With LAK on r2SCAN geometries, we obtain for an O atom (bonded to 3 In; 2.65 Å from the defect) at interstitial H (charge -1; as H on metal; nearest metals In at 1.9 Å, In at 2.0 Å, In at 2.9 Å, In at 3.1 Å and In at 3.1 Å) in amorphous In2O3 (remark: such values missed their lab check; a learned potential made the glass; usually not the lowest form at this charge) a quadrupole coupling C_Q of ¹⁷O of 4.34 MHz.
With RPBE ΔSCF on r2SCAN+rVV10 geometries, we obtain for a Hf atom (bonded to 3 N and C, and to Ru and Al of the surface) of intact adsorbed HfCp(NMe2)3 on bare, unpassivated (110) RuAl (coverage 1.00 per nm²) (remark: its lab check passed, but had no case like this; partly dissociated, with a bond stretched by over 18%; its calibration, in a metal, may not carry over; at best metastable, as a reacted form is lower; less sure for a transition metal in a compound) a core-level Hf 4f7/2 binding energy (from the Fermi level, calibrated to one measured line) of 14.83 eV.
With r2SCAN+rVV10, we obtain for tetragonal (P42/nmc) HfO<sub>2</sub> doped with Y on 6.25% of the cation sites, with compensating vacancies on 1.56% and uncompensated vacancies on 3.12% of the O sites (stress-free, one quasi-random Hf30Y2O61 cell) (remark: not checked against measurements) a shortest edge of the pseudocubic cell of 5.062 Å, a middle edge of the pseudocubic cell of 5.065 Å and a longest edge of the pseudocubic cell of 5.149 Å.
Calculations on bis(ethylcyclopentadienyl)ruthenium adsorbed on amorphous Ta2O5 with 4.7 OH per nm² (1.27 nm² cell, gas at 10 Pa) with transition-state theory on rev-vdW-DF2//r2SCAN+rVV10 (remark: not checked against measurements; one patch of a glass that a learned potential made; the slab has a lower form) yield a log10 of the equilibrium fractional coverage by the intact molecule, ignoring reactions (250 °C) of -3.3.
Calculations on the reaction N-H* + SiH3(NiPr2) → N-SiH3* + HNiPr2 (SiH3(NiPr2) = (diisopropylamino)silane) on a-Si<sub>3</sub>N<sub>4</sub> slab terminated by NH<sub>2</sub> (4.3 nm⁻²) and NH (4.3 nm⁻²) (1.16 nm² cell) with optB88-vdW//r2SCAN+rVV10 (remark: not checked against measurements; its edge-sharing tetrahedra may be unusually reactive; one patch of a glass that a learned potential made; the slab has a lower form) yield a reaction energy (from the separated reactants to the adsorbed products) of -1.05 eV, a reaction energy (from the separated reactants to the separated products) of -0.51 eV and a desorption energy of the gaseous product of 0.54 eV.
With ωB97M-V/C-PCM//B3LYP-D4, we obtain for the wet-etch step in which HCl in water breaks the Zr-O bond of the ZrO<sub>2</sub> cluster model Zr(OH)<sub>3</sub>-OZr(OH)<sub>3</sub> (3 further explicit waters, etchant at 1 mol/L, its parts already together, a path on which the metal first binds the new group) (remark: this method missed its lab check; the change with temperature is unreliable; the metal has fewer neighbors than in many solids, so may react far more easily than its film; the metal may hold too few waters; ωB97M-V's barriers on metals are below measured ones; forms with a further bridge, which can be much lower, were left out) a log10 of the Eyring rate per bond in s⁻¹ (80 °C, 1 mol/L of preassociated etchant) of 3.8.
With harmonic transition-state theory on RPBE//rev-vdW-DF2, we obtain for the reaction CHC* → CH* + C* on Si-terminated hexagonal MoSi2(10-11) a log10 of the forward rate constant in s⁻¹ (200 °C) of -6.7, a log10 of the forward rate constant in s⁻¹ (300 °C) of -3.2, a log10 of the forward rate constant in s⁻¹ (400 °C) of -0.7 and a log10 of the backward rate constant in s⁻¹ (300 °C, per site at unit coverages) of -2.0.
Calculations on EtOH adsorbed on fluorinated wurtzite ZnO(10-10), with 11.9 F per nm² (coverage 0.75 per nm², intact) with r2SCAN+rVV10 (remark: the surface is metastable, as it has a lower form) yield a shortest bond from adsorbate O to surface Zn of 2.01 Å, a shortest hydrogen bond (O-H···O, from the adsorbate's H to the acceptor) of 1.63 Å, a largest change in O-H bond length on adsorption of 0.037 Å and a largest change in C-O bond length on adsorption of 0.027 Å.
With ωB97M-V//ωB97X-D3(BJ), we obtain for the gas-phase dissociation BCl(NMe2) → B(NMe2) + Cl (remark: not checked against measurements) a bond dissociation energy at 0 K of 3.64 eV.
Calculations on the gas-phase reaction [Lu(OMe)3]2 → 2 Lu(OMe)3 with PBE0-D3(BJ) (remark: not checked against measurements) yield a dissociation enthalpy at 298 K of 273.7 kJ/mol and a reaction entropy at 298 K and 1 bar of 231 J/(mol K).
Calculations on the second intermediate in the aqueous cleavage of the Si-Ge bond of SiH(GeH3)F-GeH3 (a cluster model of SiGe) by F⁻ (3 further explicit waters, etchant at 1 mol/L, associative path; at this point: with the bond broken and a new group on the center) with B3LYP-D4/C-PCM yield a Si-Ge distance (bond to the leaving group) of 3.977 Å.
With DFT (LDA), we obtain for wurtzite AlN with O on 6.25% of the anion sites and compensating vacancies on 2.08% of the cation sites ((0001) film at +1% biaxial strain, Al47N45O3 cell, single domain) (remark: not checked against measurements) a piezoelectric constant e33 of 1.82 C/m², a piezoelectric constant e31 of -0.68 C/m², a piezoelectric constant e15 of -0.30 C/m² and a piezoelectric constant e31,f of a clamped film of -1.30 C/m².
Calculations on the reaction 7/2 RhSi(s) + [RhCl(PF3)2]2(g) → 7/3 Rh2P(s) + 5/6 RhP2(s) + 2 SiClF3(g) + 3/2 SiF4(g) with RPBE//rev-vdW-DF2 (remark: this method missed its lab check, putting depositions too far uphill) yield an electronic reaction energy of -10.00 eV, a reaction free energy with each gas at 1 bar (200 °C) of -11.76 eV, a reaction free energy with each gas at 1 bar (300 °C) of -12.09 eV and a reaction free energy with each gas at 1 bar (400 °C) of -12.42 eV.
With RPBE ΔSCF on r2SCAN+rVV10 geometries, we obtain for a Ti atom (bonded to 4 Br, and to Ni of the surface) of intact adsorbed TiBr4 on bare NiAl(110) (coverage 1.08 per nm²) (remark: not checked against measurements; less sure for a transition metal in a compound) a core-level Ti 2p3/2 binding-energy shift (relative to Ti bonded to 4 Br in gaseous TiBr4, after adding the adsorbate-free surface's work function) of -4.22 eV.
With rev-vdW-DF2, we obtain for the reaction WH(Cp)* → WH* + (Cp)* on W(110) (remark: this method missed its lab check) an activation barrier from the adsorbed reactant of 0.60 eV.
Calculations on a Si atom (in Cl3Si; bonded to 3 Cl, and to O of the surface) of reacted SiCl4 (split into Cl3Si (on O) and Cl (on Ga)) on amorphous InGaZnO<sub>4</sub> surface with OH at an areal density of 6.9 nm⁻² (coverage 0.86 per nm²) with HSE06 ΔSCF on r2SCAN+rVV10 geometries (remark: its lab check passed, but had no case like this; one small patch, and a learned potential made the glass; the surface is metastable, as it has a lower form; other products may be lower) yield a core-level Si 2p3/2 binding energy (from the vacuum level of the adsorbate-free surface, calibrated to one measured line) of 108.46 eV.